{"formula": "Ga2CO", "sg": "P3m1", "case": "(11-20) surface, 5.0 Å film", "xc": "GGA-PBEsol", "remark": "doubtful", "electron work function [eV]": 5.02}
{"formula": "ZrWTe8 (100) surface", "sg": "P422", "case": "13.2 Å slab", "xc": "GGA-PBE", "electron work function [eV]": 4.74}
{"formula": "purple plague (AuAl2)", "sg": "Fm-3m", "case": "(110) surface, 6.4 Å film", "xc": "GGA-PBE", "electron work function [eV]": 4.51}
{"formula": "NbMoCN (11-20) surface", "sg": "P3m1", "case": "7.3 Å slab", "xc": "GGA-PBE", "electron work function [eV]": 3.74}
{"formula": "ScAu3", "sg": "P63/mmc", "case": "(0001) surface, 9.6 Å film", "xc": "GGA-PBE", "electron work function [eV]": 4.37}
{"formula": "rutile VO2 (001) surface", "sg": "P42/mnm", "case": "4.3 Å slab", "lab value": "VO2 (P21/c): work function 4.81 eV", "xc": "RPBE", "electron work function [eV]": 4.82}
{"formula": "SbVC2", "sg": "R3m", "case": "2D sheet, 4-layer-thick film", "xc": "PBE+D3(BJ)", "remark": "doubtful", "electron work function [eV]": 5.58}
{"formula": "WC-type NbN", "sg": "P-6m2", "case": "(11-20) surface, 5.9 Å film", "lab value": "NbN (phase not stated): work function 3.92 eV", "xc": "GGA-PBE", "electron work function [eV]": 4.01}
{"formula": "L12 Ni3Fe (111) surface", "case": "6.1 Å slab", "xc": "vdW-DF-C09", "electron work function [eV]": 5.05}
{"formula": "Ti3CN2 (100) surface", "sg": "C2/m", "case": "9.0 Å slab", "xc": "GGA-PBEsol", "electron work function [eV]": 3.73}
{"formula": "face-centered cubic Au (111) surface", "case": "9.4 Å slab", "lab value": "work function 5.3 eV (single crystal, (111) face)", "xc": "GGA-PBEsol", "electron work function [eV]": 5.26}
{"formula": "Ta2NbC3 (010) surface", "sg": "Immm", "case": "9.0 Å slab", "xc": "r²SCAN", "electron work function [eV]": 3.46}
{"formula": "hexagonal close-packed Pd (10-10) surface", "case": "4.8 Å slab", "lab value": "Pd (Fm-3m): work function 5.12 eV (given as chemical potential of solid metal)", "xc": "revPBE", "electron work function [eV]": 5.07}
{"formula": "HfTi2N3 (10-10) surface", "sg": "P-3m1", "case": "8.0 Å slab", "xc": "GGA-PBE", "electron work function [eV]": 4.08}
{"formula": "Hf2RuNi (110) surface", "sg": "Fm-3m", "case": "9.1 Å slab", "xc": "GGA-PBE", "electron work function [eV]": 4.01}
{"formula": "HfTiSi2 (010) surface", "sg": "Pmc21", "case": "10.3 Å slab", "xc": "GGA-PBE", "electron work function [eV]": 3.94}
{"formula": "IrPtSi2 (100) surface", "sg": "Pmn21", "case": "7.1 Å slab", "xc": "GGA-PBEsol", "electron work function [eV]": 4.95}
{"formula": "marcasite FeTe2 (010) surface", "case": "15.4 Å slab", "xc": "PW91", "remark": "doubtful", "electron work function [eV]": 4.61}
{"formula": "TaNbTe8", "sg": "P422", "case": "(100) surface, 19.4 Å film", "xc": "GGA-PBEsol", "electron work function [eV]": 4.77}
{"formula": "Li5In4 (10-10) surface", "sg": "P-3m1", "case": "8.2 Å slab", "xc": "r²SCAN", "remark": "doubtful: the cells may differ in a second way, such as a distortion that only some of them made, so their differences needn't come from the stated change", "electron work function [eV]": 2.98}
{"formula": "Ag2GaSn", "sg": "P-6m2", "case": "(11-20) surface, 9.7 Å film", "xc": "r²SCAN", "electron work function [eV]": 4.28}
{"formula": "hexagonal PtSn (11-20) surface", "case": "8.2 Å slab", "xc": "revPBE", "electron work function [eV]": 4.42}
{"formula": "θ-Al2Cu (101) surface", "case": "9.5 Å slab", "xc": "GGA-PBE", "electron work function [eV]": 4.53}
{"formula": "CuInAl (110) surface", "sg": "F-43m", "case": "4.3 Å slab", "xc": "GGA-PBE", "electron work function [eV]": 4.22}
{"formula": "ScVMnCo (110) surface", "sg": "P4mm", "case": "8.3 Å slab", "xc": "AM05", "remark": "doubtful", "electron work function [eV]": 3.53}
{"formula": "NiAs-type NiBi (11-20) surface", "case": "6.2 Å slab", "xc": "GGA-PBEsol", "electron work function [eV]": 4.41}
{"formula": "ScInAl2N4 (11-20) surface", "sg": "R-3m", "case": "7.7 Å slab", "xc": "GGA-PBE", "electron work function [eV]": 4.30}
{"formula": "LiNiP", "case": "film, in (100) orientation,, ≈8-Å-thick layer with the outermost Li substituted by Ga, indices in the ordered crystal's lattice basis", "xc": "GGA-PBE", "electron work function [eV]": 4.75}
{"formula": "TaV2Nb3N6 (10-10) surface", "sg": "P-62m", "case": "13.0 Å slab", "xc": "GGA-PBE", "electron work function [eV]": 4.08}
{"formula": "CuSn4AuBi4", "sg": "C2", "case": "(100) surface, 6.6 Å film", "xc": "r²SCAN", "electron work function [eV]": 3.89}
{"formula": "WP2", "sg": "Cmc21", "case": "(010) surface, 22.3 Å film", "xc": "revPBE", "electron work function [eV]": 4.80}
{"formula": "VPtNi (110) surface", "sg": "Imm2", "case": "6.5 Å slab", "xc": "GGA-PBE", "electron work function [eV]": 4.99}